Simulation summary

We ran r2SCAN on Th₂Sn in P6₃/mmc, hexagonal and found that its magnetic moment is 0.0 μ_B/atom.
When MoNiSi in Cmcm is calculated with r2SCAN, the magnetic moment is 0.0 μ_B/atom.
When SrGeB₂O₆ in P1, triclinic is calculated with r2SCAN, the magnetic moment is 0.0 μ_B/atom.
When MgAg in I4₁/amd, tetragonal is calculated with r2SCAN, the magnetic moment is 0.0 μ_B/atom.
When TlBi in Pm3̄m, cubic is calculated with r2SCAN, the magnetic moment is 0.0 μ_B/atom.
When Hf2PS in P-6m2 is calculated with r2SCAN, the magnetic moment is 0.2 μ_B/atom.
We ran r2SCAN on SiB₄P₃ in P4̄3m, cubic and found that its magnetic moment is 0.0 μ_B/atom.
We ran r²SCAN+rVV10 on K₂MgGeSe₄ in I4̄2m, tetragonal and found that its magnetic moment is 0.0 μ_B/atom.
We ran r2SCAN on Cs₂CaH₄ in I4/mmm, tetragonal and found that its magnetic moment is 0.0 μ_B/atom.
We ran r2SCAN on Sr₂CaCd₃Sb₄ in I4̄2d, tetragonal and found that its magnetic moment is 0.0 μ_B/atom.
When zinc-blende silver(I,III) oxide is calculated with r2SCAN (remark: the magnetic order is undecided), the magnetic moment is 0.4 μ_B/atom.
We ran r2SCAN on KAg₃O₂ in Ima2, orthorhombic and found that its magnetic moment is 0.0 μ_B/atom.
We ran optB86b-vdW on Tl₃In₂F₇ in P1, triclinic and found that its magnetic moment is 0.0 μ_B/atom.
When SiO2 in Cmc21 is calculated with r²SCAN+rVV10, the magnetic moment is 0.0 μ_B/atom.
When CaNd₃ON₃ in P4/mmm, tetragonal is calculated with PBE (remark: 4f moments left out), the magnetic moment is 0.0 μ_B/atom.
When La₃Sn in Pm3̄m, cubic is calculated with PBE, the magnetic moment is 0.0 μ_B/atom.
We ran r²SCAN+rVV10 on CaCu₂P₂ in I4/mmm, tetragonal and found that its magnetic moment is 0.0 μ_B/atom.
When hexagonal antiperovskite Ba₃BiN is calculated with r²SCAN+rVV10, the magnetic moment is 0.0 μ_B/atom.
We ran r²SCAN+rVV10 on Li4ZnO3 in I-4m2 and found that its magnetic moment is 0.0 μ_B/atom.
We ran r2SCAN on MgZrTc₄ in F4̄3m, cubic and found that its magnetic moment is 0.0 μ_B/atom.
We ran PBE on HgSi₂O₄ in Imma, orthorhombic and found that its magnetic moment is 0.0 μ_B/atom.
When Re₂Se₃S in Imm2, orthorhombic is calculated with r²SCAN+rVV10, the magnetic moment is 0.0 μ_B/atom.
We ran r2SCAN on Li₂PbTeO₆ in R3, rhombohedral and found that its magnetic moment is 0.0 μ_B/atom.
We ran r²SCAN+rVV10 on Cs2ZrCl6 in Fm-3m and found that its magnetic moment is 0.0 μ_B/atom.